Simulation summary

DFT (r2SCAN) run on In₂MgSSe₃ (space group P1, triclinic) finished: direction-averaged optical dielectric constant = 5.596, direction-averaged n(0) = 2.365
DFT-PBEsol run on In₂SSe₂ (space group Cm, monoclinic) (remark: doubtful) finished: direction-averaged optical dielectric constant = 7.799, direction-averaged n(0) = 2.793